Computed values

compound; symmetry; system; method; result
InTe; C2/m, No. 12; -; an optimally tuned hybrid (PBE-based, with a spin-orbit correction); calculated direct–fundamental bandgap difference (optimally tuned hybrid functional) 0.37 eV
BaSn2V2O8; R-3m, No. 166; -; hybrid DFT (HSE06); calculated band gap Eg 3.18 eV
LaBO3; R3m, No. 160; -; DFT (r2SCAN); formation enthalpy -3.26 eV per atom
SrCu2GeSe4; Ama2, No. 40; -; r2SCAN+rVV10; conduction-band effective mass 0.59 m₀
La2SiI; R-3m, No. 166; -; DFT (r2SCAN); mean atomic volume 33.5 Å³ per atom
Li6BeO4; P42/nmc, No. 137; temperature: 300, bands: hse06, carriers: holes, doping: 19; perturbation theory (r2SCAN); electronic dielectric constant supplied to AMSET 2.8
MgHfWO6; P312, No. 149; -; DFT (r2SCAN); net spin moment 0.00 μ_B/atom
ErMgTl; P-62m; -; PBEsol, Reuss's bound at 300 K; PBEsol Reuss bulk modulus KR at 300 K 57.8 GPa